Calculated properties

* YZr3C2S2 (P3m1), (11-20) surface, 3.4 Å film: r2SCAN theoretical band-gap energy 0.00 eV
* Pd3Ni5B4 (Cm): BEEF-vdW theoretical band-gap energy 0.00 eV
* RhFe2Cr (I4/mmm), (100) facet, 5.4 Å slab: r2SCAN (remark: doubtful) theoretical band-gap energy 0.00 eV
* Cd3MgS3Se (P3m1), (11-20) facet, 10.4 Å slab: HSE06 theoretical band-gap energy 2.70 eV
* WYC2 (Pnma): HSE06 theoretical band-gap energy 0.00 eV
* In2GaTe2Se (I4mm), (100) surface, 8.4 Å film: r2SCAN theoretical band-gap energy 0.00 eV
* K5HBr4 (I4/mmm), (001) facet, 16.0 Å slab: r2SCAN theoretical band-gap energy 3.70 eV
* Ga2In3AsSb4 (Cm), (010) facet, 6.7 Å slab: HSE06 theoretical band-gap energy 0.70 eV
* VPd2Cu (P4/mmm), (110) surface, 9.6 Å film: vdW-DF3-opt1 theoretical band-gap energy 0.00 eV
* Cu3CaGe4O12 (Im-3): PBEsol theoretical band-gap energy 0.92 eV
* W2TaTi (F-43m), (110) facet, 6.7 Å slab: r2SCAN theoretical band-gap energy 0.00 eV
* NbTaAsP (Cm), (010) facet, 6.7 Å slab: r2SCAN theoretical band-gap energy 0.00 eV
* In4CuPt2 (R-3m), (10-11) facet, 11.0 Å slab: r2SCAN+SOC theoretical band-gap energy 0.00 eV
* AlZn5Ag4 (P4/mmm), (101) facet, 11.0 Å slab: PBEsol theoretical band-gap energy 0.00 eV
* BiAgBa (P4/nmm), (100) facet, 10.0 Å slab: HSE06 theoretical band-gap energy 0.44 eV
* C (Fd-3m), (111) surface, 8.2 Å film, hydrogen-capped: optB88-vdW theoretical band-gap energy 2.73 eV; vs experiment: C (diamond, Fd-3m): band gap = 5.47 eV (undoped)
* Ir2RuSi2 (P-3m1): HSE06 theoretical band-gap energy 0.00 eV
* Ru3Ti5, (110) film, approximately 9 Å thick, with Fe on the outermost Ru sites: PBEsol theoretical band-gap energy 0.00 eV
* TlKO (C2/m), (010) facet, 5.4 Å slab: HSEsol theoretical band-gap energy 1.50 eV
* SnGe2SiTe4S4 (P2): HSE06 theoretical band-gap energy 1.32 eV
* Au2SiTe4 (I-42m): HSE06 theoretical band-gap energy 0.00 eV
* Zr3Ti2N5 (Immm): HSE12s theoretical band-gap energy 0.00 eV
* yttrium(III) selenide (C2/c), (010) facet, 6.0 Å slab: WC theoretical band-gap energy 2.05 eV
* PdRu3Zr2Si3 (Amm2), (010) facet, 21.7 Å slab: HSE12s theoretical band-gap energy 0.00 eV
* SnNa4Se4 (P-42_1c), (101) facet, 10.8 Å slab: HSE06 theoretical band-gap energy 2.71 eV; vs experiment: bulk SnNa4Se4 (tetragonal): band gap = 2.17 eV (single crystal)
* CaBi2F8, (100) film, about 8 Å thick (on the ordered crystal's own axes), with H for the outermost F: PBEsol theoretical band-gap energy 2.80 eV
* Rh2Ta (I4_1/amd): HISS theoretical band-gap energy 0.00 eV
* ScPdGa, (001) film, about 8 Å thick, with Al for the outermost Ga: r2SCAN theoretical band-gap energy 0.00 eV
* Al2InNP2 (Imm2), (100) facet, 7.5 Å slab: PBEsol theoretical band-gap energy 1.62 eV
* Pt3TeS5 (Cm), sheet, 1-layer slab: HSE06+D3(BJ) theoretical band-gap energy 1.75 eV
* GaPdMg (I4mm), (100) facet, 8.1 Å slab: rMS-RPBEl theoretical band-gap energy 0.00 eV
* AuPt3 (P4/mmm), (110) facet, 7.9 Å slab: HSE06 theoretical band-gap energy 0.00 eV